low-density amorphous InGaZnO4 (4.75 g/cm³), In atom (neighbours O at 2.10, 2.10, 2.10, 2.21 and 2.35 Å; H at 2.28 Å; nearest metal Ga at 2.96 Å; 2.28 Å from the defect) at an O vacancy holding two H (charge +1; as two H on metals; the missing O was bonded to 2 In and 1 Ga; nearest metals Ga at 1.7 Å, In at 2.0 Å, In at 2.4 Å, Ga at 3.3 Å and Zn at 3.9 Å)
functional: HSE06 on r2SCAN geometries
remark: a learned potential made the glass; the structure isn't a minimum in HSE06; this form is never the stable one in HSE06
s-projected atomic spin population (PAW sphere): -0.006 electrons
p-orbital spin population in the atom's PAW sphere: -0.002 electrons
d-orbital spin population in the atom's PAW sphere: 0.004 electrons